First-principles data

Task: estimate the DFT (PBE) result for wurtzite InN [P63mc].
Answer: wavenumber of the lowest-lying optical phonon at the Brillouin zone centre (negative if imaginary) 84.25 cm^-1

Task: estimate the DFT (PBE) result for Zr<sub>2</sub>HfSiO<sub>8</sub> [I-4] (+4.5% [001]/[100] shear strain).
Answer: calculated lowest direct bandgap 4.163 eV

Q: What does PBE+D3(BJ) give for LaZrBr2 [R3m] (+1% biaxial strain in the (0001) plane, other dimensions held)?
A: The average nearest-neighbor distance is 2.918 Å, the d<sub>min</sub>(Zr–first shell) is 2.793 Å and the d<sub>max</sub> from Zr to its first coordination shell is 2.793 Å.

Task: estimate the PET-MAD-S 1.6 (machine-learned potential) result for CuGaSSe [P3m1].
Answer: volume per atom 20.6 Å3/atom

Q: What does DFT (PBEsol) give for AlGaAs<sub>2</sub> [P3m1] ((0001) plane strained biaxially by -1.6%)?
A: The calculated lowest direct bandgap is 0.850 eV.

Task: estimate the DFT (PBEsol) result for Sn<sub>3</sub>Zr<sub>5</sub> [P6<sub>3</sub>/mcm].
Answer: stiffness matrix element C44 56.03 GPa, Poisson's ratio ν<sub>H</sub> in the Hill approximation 0.278, longitudinal sound velocity v<sub>l</sub> (polycrystalline) 5.039 km s⁻¹, speed of sound (shear waves, polycrystal) 2.795 km s⁻¹ and Debye temperature from elastic wave velocities 330.3 K

Task: estimate the r2SCAN meta-GGA result for InGa2SbBi2 [P3m1] (+0.75% biaxial strain in the (0001) plane).
Answer: volume per atom 33.5 Å3/atom

Task: estimate the r2SCAN meta-GGA result for CsVBr3 [P63/mmc] (+4.5% biaxial strain in the (10-10) plane, other dimensions held) (remark: not the ground state).
Answer: total magnetic moment per atom 0.60 μ_B/atom